First-principles data

According to PBEsol+DMFT, orthorhombic Ti₅Fe (Cmmm) has a theoretical bandgap of 0.00 eV.

According to DFT (r2SCAN), trigonal BaMnOsO₆ (P312) (-4.5% (0001) biaxial strain) has a mean atomic volume of 13.8 Å3/atom.

According to r²SCAN+D3(BJ), orthorhombic GaAlSe₃ (Cmc2₁) has a maximum distance from Se to its first-shell neighbors of 2.697 Å.

At the hybrid DFT (HSE06) level, Sn2H2Cl4 (P21/c) (remark: doubtful) shows a conduction-band effective mass of 1.44 m_0.

According to DFT (r2SCAN), Fe3Co4 (R3) has a mean atomic volume of 11.3 Å3/atom.

According to DFT (PBEsol), cubic BaNbF₆ (Fm3̄m) has a formation energy per atom of -3.34 eV per atom.

According to MACE-MPA-0 (machine-learned potential), tetragonal Ta₂In₃ (P4/m) has a formation energy per atom of 0.27 eV per atom.

According to PET-MAD-S 1.6 (machine-learned potential), trigonal ZrVMo₂N₄ (P3m1) has a C44 of 235.2 GPa, a Poisson's ratio ν_H in the Hill approximation of 0.244, a polycrystalline longitudinal elastic wave velocity v_l of 8.070 km s⁻¹, a S-wave velocity of the polycrystalline material of 4.699 km s⁻¹ and a Debye temperature from elastic constants of 714.6 K.

At the PET-OMAD-S (machine-learned potential) level, orthorhombic InGaPAs (Pmm2) (+1.6% (001) biaxial strain) shows a mean atomic volume of 24.3 Å3/atom.

At the DFT (PBEsol) level, Ba2BiSbO6 (R-3) (+1% biaxial strain in the (0001) plane) shows a strong optical absorption onset E_onset at 10 μm⁻¹ of 2.709 eV, a 589 nm reflectivity of 20.29 %, a n(589 nm) of 2.639, an optical extinction coefficient at a wavelength of 589 nm of 0.000, a n(193 nm) of 2.128 and an optical extinction coefficient at a wavelength of 193 nm of 1.072.

At the DFT (LDA) level, CaPd4O8 (R-3m) (+3% biaxial strain in the (0001) plane) shows an energy difference ΔE with respect to the unstrained lattice of 17.02 meV per atom and a mean in-plane stress (negative in compression) of 6.613 GPa.

According to vdW-DF3-opt2, tetragonal KPb₂F₅ (I4/mmm) has a K_0 of 30 GPa.

At the PET-OMat-S (machine-learned potential) level, rhombohedral Mo₅Al₂C₂N (R3̄m) shows a mean atomic volume of 12.6 Å3/atom.

At the PBEsol+DMFT level, cubic Mn₂₃C₆ (Fm3̄m) shows a long-time d-shell moment in the paramagnet (maximum over sites) of 1.101 μ_B, a highest instantaneous on-site magnetic moment of the d electrons of 2.301 μ_B and a mass enhancement factor of 1.732.

According to DFT (r2SCAN), monoclinic La₃GeS₂ (C2/c) has a near-Fermi-level density of states (DOS, window half-width ≈ 0.4 eV) of 0.339 states/eV per atom and a ΔE vs. Immm order of -0.517 meV per atom.

According to SevenNet-0 (machine-learned potential), orthorhombic Ag₂HgPbSe₄ (Pmn2₁) (remark: without LO-TO splitting) has a maximum zone-center phonon frequency (no LO-TO splitting) of 160 cm^-1.